Simulation summary

## NaAg3HfTe4 (space group P-43m), +1.6% uniaxial strain along [001]
HSE06 results
theoretical band gap: 2.37 eV

## intermetallic V7Cu (space group I4/mmm, no. 139)
HSE06 results
theoretical band gap: 0.00 eV

## Kr (space group Fm-3m, no. 225), at 1.5 gigapascals
HSE06+D3 results
theoretical band gap: 8.80 eV
observed: Kr (solid, Fm-3m) at ambient pressure: band gap 11.6 eV (single crystal)

## manganese tungsten oxide (Mn3WO6) (space group R-3, no. 148), uniaxially strained by -0.5% along [11-20]
HSE06 results
remark: not the ground state
theoretical band gap: 2.41 eV

## intermetallic TiZn7 (space group Fm-3m, no. 225)
HSE06 results
theoretical band gap: 0.00 eV

## hafnium zirconium tin oxide (Hf2ZrSnO8) (space group I-42m, no. 121)
HSE06 results
theoretical band gap: 5.36 eV

## α-B (space group R-3m, no. 166), uniaxially strained by -0.8% along [11-20]
HSE03 results
theoretical band gap: 1.80 eV
observed: unstrained B (phase not stated): band gap 1.55 eV (298 K)

## intermetallic Au2Pb5 (space group R-3m, no. 166), at 1.5 gigapascals
HISS+SOC results
theoretical band gap: 0.00 eV